Simulation summary

With r²SCAN+rVV10, we obtain for a freestanding (001)-oriented monoclinic HfO2 (P21/c) thin film with a thickness of 6 cation layers (double-sided H2O adsorption, 4 per side per 26 Å² cell) (remark: not checked against measurements) a mean Bader charge of surface H2O species with no bonded cation neighbors of 0.00 e, a mean H2O–cation bond distance for surface H2O with 1 cation neighbour of 2.28 angstrom and an average q_Bader of surface H2O bound to 1 cation of 0.01 e.